First-principles data

We ran HLE17 on Rb6TeSF2 [Fm-3m] and found that its average electron effective mass is 0.35 m_e.
When a 2D form of ZrS₂ [R3̄m, No. 166] (number of layers: 2) is calculated with vdW-DF3-opt1, the average electron effective mass is 0.45 m_e.